DFT results

Bi2STeSe (P2/m) by optB86b-vdW (remark: doubtful: the gap is so narrow that the bands may be inverted) → hole effective mass (harmonic mean over directions) 0.170 m_e
CaZn2As2 (#164), biaxial ε_∥ = -2%, (0001) plane by DFT (LDA) → hole effective mass (harmonic mean over directions) 0.142 m_e
MnPtH6 (#148) by DFT-PBEsol (remark: doubtful: the gap is so narrow that the bands may be inverted) → hole effective mass (harmonic mean over directions) 0.265 m_e
RbK4CuO2S (#123) by DFT-PBEsol (remark: doubtful) → hole effective mass (harmonic mean over directions) 3.219 m_e
SnSi5C6 (#157) by DFT (LDA) → hole effective mass (harmonic mean over directions) 0.700 m_e
BaSrAsI (R3m) by DFT-HSE06 (remark: doubtful) → hole effective mass (harmonic mean over directions) 0.804 m_e
In3Ga2AlAs6 (P-4m2) by DFT-r2SCAN → hole effective mass (harmonic mean over directions) 0.099 m_e
Rb2P5N (Fmmm) by DFT-r2SCAN (remark: doubtful) → hole effective mass (harmonic mean over directions) 0.469 m_e
Al2VAsO8 (#216) by AM05 → hole effective mass (harmonic mean over directions) 1.588 m_e, ΔH_mix relative to AlVO4 (Fd-3m) and AlAsO4 (Fd-3m) -2.260 meV atom⁻¹
ordered Mg0.25Hg0.75S (#121) by DFT-PBEsol → hole effective mass (harmonic mean over directions) 0.156 m_e, Voigt–Reuss–Hill shear modulus 16.08 GPa, Hill Young's modulus E_H 44.23 GPa, stiffness matrix element C11 70.85 GPa, stiffness matrix element C12 53.70 GPa
NaBaHgSb (#216) by PBEsol+D3 → hole effective mass (harmonic mean over directions) 1.257 m_e
GeBiTe3 (R-3) by r2SCAN+D3(BJ) → hole effective mass (harmonic mean over directions) 0.502 m_e